First-principles data

[r²SCAN on HSE06 geometries] elemental silicon, carbon in an interstitial position, charge +1, spin 1/2, about C2v symmetry, nucleus: Si with 1 C at 1.85 Å and 3 Si at 2.34 to 2.45 Å, 1.85 Å from the atom with the most spin, mean of 2 alike (remark: the isotropic part lacks core polarization): isotropic part of the ²⁹Si hyperfine tensor = 28.7 MHz, axial spin-dipolar term b of the ²⁹Si A-tensor (A∥ = a_iso + 2b) = 0.59 MHz